Computed values

Q: What does r2SCAN meta-GGA give for Au₂Pt₃ (P3̄m1, No. 164) (+3% biaxial strain in the (11-20) plane, other dimensions held)?
A: The computed E_g is 0.0 eV.

Task: estimate the r²SCAN+D3(BJ) result for V₂HfS₂Se₃Te (Cm, No. 8).
Answer: net magnetization 0.3 Bohr magnetons per atom

Task: estimate the HSE06 hybrid DFT result for SnIn₂SrO₆ (R3̄, No. 148).
Answer: computed E_g 3.9 eV

Task: estimate the DD-r²SCANH+SOC result for LiYCaS₃ (C2/m, No. 12).
Answer: computed E_g 3.0 eV

Q: What does DFT (PBEsol) give for cubic double perovskite TaAlSr₂O₆ (+1% biaxial strain in the (110) plane)?
A: The computed E_g^dir is 3.555 eV.

Q: What does PET-OMAD-S (machine-learned potential) give for Tl₂BaTe₄ (P4/nbm, No. 125)?
A: The bulk modulus is 19 GPa.

Q: What does DD-PBE0 give for Lu₂H₂ClI₃ (P3m1, No. 156)?
A: The computed E_g^dir is 4.686 eV.

Task: estimate the r²SCAN+SOC result for MoSc₂N₄ (Fddd, No. 70).
Answer: V/N 13 Å³/atom